Computed values

DFT-r2SCAN predicts that GaCrMn (Fmm2) (remark: doubtful) has an alloy formation enthalpy from the I4/mmm parent compounds Mn₂Ga and Cr₂Ga of -25.05 meV atom⁻¹.